clean Si(111)-2×2 with adatoms, gain peak (mostly the symmetric Si-H stretch of SiH2 bonded to two Si) in the infrared difference spectrum (after less before, reacting groups only, field normal to the surface, 20 cm-1 line width) of the step Si2H6(g) → Si2H5* + H* (at an adatom and the nearest rest atom (bare Si and bare Si)), 1.5 nm² cell
functional: r2SCAN+rVV10
remark: not checked against measurements; this method's intensities are noisy on Si and Ge, and weak ones by twofold or more; the product may have lower forms
per-cell gain in infrared absorption intensity, given as that of one equally tall line: 2.7 km/mol

β-Si3N4(0001) with 6.0 NH2/nm² and 6.0 NH/nm², gain peak (mostly the free N-H stretch of hydrogen-bonded NH2 bonded to Hf and Si) in the infrared difference spectrum (after less before, reacting groups only, field normal to the surface, 20 cm-1 line width) of the step N-HfCl3* + NH3 → N-HfCl2(NH2)* + HCl (earlier: HfCl4 binds at N-H and loses Cl as HCl), lateral cell size 1.5 nm²
functional: r2SCAN+rVV10
remark: not checked against measurements; the product may have lower forms
per-cell gain in infrared absorption intensity, given as that of one equally tall line: 14 km/mol

OH-terminated amorphous SiO2 (4.1 OH nm⁻²), gain peak (mostly the O-H stretch of weakly hydrogen-bonded OH bonded to Si) in the infrared difference spectrum (after less before, reacting groups only, field normal to the surface, 20 cm-1 line width) of the step O-H* + SiCl4 → O-SiCl3* + HCl, lateral cell size 1.5 nm²
functional: r2SCAN+rVV10
remark: not checked against measurements; one small patch, and a learned potential made the glass; the product may have lower forms
per-cell gain in infrared absorption intensity, given as that of one equally tall line: 10 km/mol